{"formula": "W(110) (clean surface)", "case": "surface W atom (bonded to H and 10 W, and to C of the adsorbate; level with the adsorbate-free surface's top heavy atom) beside reacted SiH(NMe2)3 (split into C6H18N3Si (on W) and H (on W)), θ = 0.88 nm⁻²", "xc": "r2SCAN on r2SCAN+rVV10 geometries", "remark": "other products may be lower", "atoms-in-molecules (AIM) charge on W in the ground state [e]": 0.23, "Bader charge on W in the core-hole state, including the charge of the hole [e]": -0.34}